{"compound": "Au8Ga2Ge", "space_group": "C2/m, #12", "method": "DFT (r2SCAN)", "average Bader volume of Au [Å³]": 19.8, "average Bader volume of Ga [Å³]": 13.0, "average Bader volume of Ge [Å³]": 14.5}